Computed values

TiN(001) in contact with V-ended V3Si(111)
functional: r2SCAN+rVV10
work of separation: 2.89 J/m²
work of adhesion (at most twice the metal's surface energy): 2.89 J/m²
contact angle: 52 degrees
spacing: 1.81 Å

GaP(110) covered by HfW2(110)
functional: r2SCAN+rVV10
shortest distance across: 2.38 Å
interface dipole: -0.97 eV

Si(110) covered by MoN
functional: r2SCAN with HSE06 band edges
remark: this method failed its lab check
electron barrier: 0.37 eV
hole barrier: 0.75 eV

Pm-3m HfIr3(111) on P6/mmm LaZn5(0001)
functional: r2SCAN+rVV10
work of separation: 4.00 J/m²
shortest distance across: 2.55 Å
contact potential: 0.28 eV

SrTiO3(110) covered by PbTe(110)
functional: r2SCAN+rVV10 with HSE06 band edges
valence offset (film less substrate): 2.66 eV

BP(110) covered by IrO2(100)
functional: r2SCAN+rVV10
remark: this method failed a lab check: work of separation
work of separation: 5.58 J/m²

β-Al1.25Ga0.75O3/β-Al0.75Ga1.25O3 on β-Ga2O3(010)
functional: a dielectric-dependent hybrid+SOC
remark: this method failed a lab check: barrier for holes
hole barrier from the first layer into the second: -0.069 eV

BaBr2(001) covered by PbF2(111)
functional: r2SCAN+rVV10
work of separation: 0.56 J/m²
shortest distance across: 2.50 Å
interface dipole: 0.00 eV